[HSE06] Cs2NiCl5 (space group I4mm), (100) surface, 7.2 Å film: computed bandgap = 2.00 eV